Computed values

r²SCAN+rVV10 gives the reaction [C4H9O3P]H* + Hf(NMe2)4 → [C4H9O3P]Hf(NMe2)3* + HNMe2 (Hf(NMe2)4 = tetrakis(dimethylamido)hafnium) at a full inhibitor layer of butylphosphonic acid (bound by BuPO3H2 → PC4H10O3* + ½ H2; 5.4 per nm²), less one molecule per cell, on bare (0001) face of cobalt (slab cell with a surface area of 1.47 nm²) (remark: an unconfirmed saddle) a reacting H···N separation at the transition state of 1.33 Å, a reacting Hf···O separation at the transition state of 3.43 Å, a reacting O···H separation at the transition state of 1.17 Å and a reacting Hf···N separation at the transition state of 2.17 Å.
r²SCAN+rVV10 predicts that the reaction [C2H4S2]H* + Hf(NMe2)4 → [C2H4S2]Hf(NMe2)3* + HNMe2 (Hf(NMe2)4 = tetrakis(dimethylamido)hafnium) at a full inhibitor layer of 1,2-ethanedithiol (bound by ethanedithiol + NH2* → C2H5S2* + NH3; 3.4 per nm²) on amorphous Si3N4, surface groups: 4.3 NH2/nm² + 4.3 NH/nm² (slab cell with a surface area of 1.16 nm²) (remark: one patch of a glass that a learned potential made; the reference layer relaxed to a lower form; the slab has a lower form) has a reacting H···N separation at the transition state of 1.61 Å, a reacting Hf···S separation at the transition state of 3.21 Å, a reacting S···H separation at the transition state of 1.47 Å and a reacting Hf···N separation at the transition state of 2.11 Å.